Crystal, System, Functional, Remark, Result
an N vacancy with added F near the interface of Si2N2O on Si(001), 0.2 Å into the Si from interface 1, r2SCAN, one site in one model; the defect moves or rebonds away from this site; not checked against measurements, binding energy (positive if bound) relative to a free F atom (charge +1 before and after) 4.72 eV; binding energy (positive if bound) relative to a free F atom (Fermi level at the VBM of Si) 4.86 eV
O vacancy with added F near the amorphous Al2O3/amorphous SiO2 interface, 1.2 Å into the a-Al2O3 from interface 2, r2SCAN, one site in one model; a lower structure may be missing; not checked against measurements, binding energy (positive if bound) relative to a free F atom (Fermi level at the VBM of amorphous Al2O3) 3.56 eV; binding energy (positive if bound) relative to a free F atom (Fermi level at mid-gap of amorphous Al2O3) 5.74 eV
C_O + F near the interface of amorphous HfO2 on amorphous In2O3, 6.4 Å into the a-In2O3 from interface 1, r2SCAN, one site in one model; includes a wider rearrangement of the stack; an unsure charge correction; its depth differs with its charge; not checked against measurements, binding energy (positive if bound) relative to a free F atom (charge +5 before and after) 6.67 eV
O vacancy with added F near the amorphous La2O3/amorphous SiO2 interface, 0.5 Å into the a-La2O3 from interface 1, HSE06, one site in one model; includes a wider rearrangement of the stack; not checked against measurements, binding energy (positive if bound) relative to a free F atom (charge 0 before and after) 4.29 eV; binding energy (positive if bound) relative to a free F atom (Fermi level at the CBM of amorphous La2O3) 6.72 eV
an N dangling bond (backed by three Ga) with added F near the interface of Si3N4 on the polar faces of GaN, "1.0 Å into the GaN from interface 2, the N face, (000-1), of GaN against Si3N4", HISS, "one site in one model; the site was built around H, so may be tight; a lower structure may be missing; the passivant doesn't stay bonded at the defect; the defect moves or rebonds away from this site; its depth differs with its charge; not checked against measurements", binding energy (positive if bound) relative to a free F atom (charge -1 before and after) 2.45 eV; binding energy (positive if bound) relative to a free F atom (Fermi level at mid-gap of GaN) 2.45 eV; binding energy (positive if bound) relative to a free F atom (Fermi level at the CBM of GaN) 4.19 eV
a C dangling bond (backed by three Si) with added F near the interface of SiO2 on the polar faces of 4H-SiC (model 3), "0.9 Å into the 4H-SiC from interface 2, the C face, (000-1), of 4H-SiC against SiO2", HISS, "one site in one model; the site was built around H, so may be tight; a lower structure may be missing; not checked against measurements", binding energy (positive if bound) relative to a free F atom (charge 0 before and after) 3.42 eV; binding energy (positive if bound) relative to a free F atom (Fermi level at the VBM of 4H-SiC) 3.42 eV; binding energy (positive if bound) relative to a free F atom (Fermi level at mid-gap of 4H-SiC) 3.42 eV; binding energy (positive if bound) relative to a free F atom (Fermi level at the CBM of 4H-SiC) 2.11 eV
O-vacancy–F complex near the interface of HfO2 on SiO2 on Si(001) (model 2), "0.0 Å deep in Si, interface 1, top SiO2/Si(001) interface", r2SCAN, one site in one model; not checked against measurements, binding energy (positive if bound) relative to a free F atom (charge 0 before and after) 4.14 eV; binding energy (positive if bound) relative to a free F atom (Fermi level at the VBM of Si) 4.85 eV; binding energy (positive if bound) relative to a free F atom (Fermi level at mid-gap of Si) 4.47 eV; binding energy (positive if bound) relative to a free F atom (Fermi level at the CBM of Si) 4.48 eV
N dangling bond (back-bonded to two Si atoms) with added F near the Si3N4/Si(001) interface, 4.1 Å into the a-Si3N4 from interface 2, HSE06, "one site in one model; the site was built around H, so may be tight; a lower structure may be missing; not checked against measurements", binding energy (positive if bound) relative to a free F atom (charge 0 before and after) 1.66 eV; binding energy (positive if bound) relative to a free F atom (Fermi level at the VBM of Si) 1.38 eV; binding energy (positive if bound) relative to a free F atom (Fermi level at mid-gap of Si) 0.82 eV; binding energy (positive if bound) relative to a free F atom (Fermi level at the CBM of Si) 0.25 eV
O vacancy with added F near the amorphous HfO2/amorphous SiO2 interface, 5.5 Å into the a-SiO2 from interface 1, HSE06, one site in one model; not checked against measurements, binding energy (positive if bound) relative to a free F atom (charge +1 before and after) 6.27 eV; binding energy (positive if bound) relative to a free F atom (charge 0 before and after) 2.52 eV; binding energy (positive if bound) relative to a free F atom (Fermi level at the VBM of amorphous HfO2) 4.25 eV; binding energy (positive if bound) relative to a free F atom (Fermi level at mid-gap of amorphous HfO2) 4.26 eV; binding energy (positive if bound) relative to a free F atom (Fermi level at the CBM of amorphous HfO2) 4.44 eV
near-interface V_O plus F for Al2O3 on In-terminated InP(001), "0.1 Å into the amorphous Al2O3 from interface 1, the upper cation-terminated (001) face of InP against Al2O3", HSE06, one site in one model; includes a wider rearrangement of the stack; not checked against measurements, binding energy (positive if bound) relative to a free F atom (charge +1 before and after) 6.82 eV; binding energy (positive if bound) relative to a free F atom (charge 0 before and after) 5.35 eV; binding energy (positive if bound) relative to a free F atom (charge -1 before and after) 5.34 eV; binding energy (positive if bound) relative to a free F atom (Fermi level at mid-gap of InP) 6.38 eV; binding energy (positive if bound) relative to a free F atom (Fermi level at the CBM of InP) 5.71 eV
F at an O vacancy near the interface of SiO2 with Si-strained Si0.75Ge0.25(001), 5.6 Å into the a-SiO2 from interface 1, HSE06, one site in one model; not checked against measurements, binding energy (positive if bound) relative to a free F atom (charge 0 before and after) 4.29 eV; binding energy (positive if bound) relative to a free F atom (Fermi level at the VBM of Si0.75Ge0.25) 5.06 eV; binding energy (positive if bound) relative to a free F atom (Fermi level at mid-gap of Si0.75Ge0.25) 4.61 eV; binding energy (positive if bound) relative to a free F atom (Fermi level at the CBM of Si0.75Ge0.25) 4.30 eV
"Ga dangling bond with N_3 back-bonding and an added F, near the Si3N4/Al0.25Ga0.75N interface on the polar faces", "site in Al0.25Ga0.75N, distance to interface 1 = 0.6 Å, Al0.25Ga0.75N(0001) metal face next to Si3N4", HISS, "one site in one model; the defect moves or rebonds away from this site; the site was built around H, so may be tight; a lower structure may be missing; the passivant also bonds to other atoms; not checked against measurements", binding energy (positive if bound) relative to a free F atom (Fermi level at the CBM of Al0.25Ga0.75N) 4.64 eV
V_P + F near the interface of In0.5Ga0.5As strained to the in-plane lattice of InP(001), "InP side of interface 1, d = 2.3 Å", r2SCAN, one site in one model; includes a wider rearrangement of the stack; its depth differs with its charge; not checked against measurements, binding energy (positive if bound) relative to a free F atom (charge -1 before and after) 4.59 eV